Calculated properties

| Crystal | Case | Functional | Remark | E_seg at the most stable site, relative to a bulk RhAl interstitial site (negative = bound) [eV] |
|---|---|---|---|---|
| interstitial H at the Σ3 (112)[1-10] symmetric tilt grain boundary in CsCl-type RhAl | one solute atom per 0.87 nm² | PBEsol | not checked against measurements | -0.97 |